Crystal  System  Method  Remark  ΔIP vs. bare film (bulk VBM reference, mean of both surfaces) [eV]
vacuum-separated HfO$_2$ (110) slab containing 8 cation layers and constructed from the monoclinic structure (space group P21/c)  NH-for-O exchange at a coverage of 3 per 38 Å² on each surface  one-shot HSE06 on r²SCAN+rVV10 orbitals and geometries  not checked against measurements; sensitive to the arrangement of H  -0.81
a free-standing (112) film of 8 cation layers cut from tetragonal (P42/nmc) ZrO2  indexed on a 3.6 × 3.6 × 5.2 Å cell, with 3 HF taken up on each face per 37 Å² cell  one-shot HSE06 on r²SCAN+rVV10 orbitals and geometries  not checked against measurements; it may have no barrier to the lower form; sensitive to the arrangement of H; only metastable  1.73